Simulation summary

hexagonal InGaO3 (P63/mmc), Cu substituting for Ga, 1 in 6 by HSE06 -> theoretical energy gap between occupied and unoccupied states 2.267 eV
selenium(IV) oxide (P212121), Sb-for-Se substitution, substitution level 1/8 by DD-r²SCANH -> theoretical energy gap between occupied and unoccupied states 2.626 eV, net μ_spin per cell 1 μ_B, maximum local spin moment 0.162 μ_B
clinopyroxene magnesium metagermanate (C2/c), B-for-Ge substitution, 25% B-doped by HISS -> theoretical energy gap between occupied and unoccupied states 3.884 eV, net μ_spin per cell 1 μ_B, maximum local spin moment 0.708 μ_B
hexagonal WSi2 (P6222) by r²SCAN+D3(BJ) -> theoretical energy gap between occupied and unoccupied states 0.122 eV